First-principles data

Formula, Functional, Remark, Work of separation [J/m²]
CsCl-type HoHg(111) on a hexagonal BeO(10-10) substrate, r²SCAN+rVV10, this method failed a lab check: work of separation, 1.76
rhombohedral B13C2(01-15) on a cubic AlP(110) substrate, r²SCAN+rVV10, this method failed a lab check: work of separation, 2.31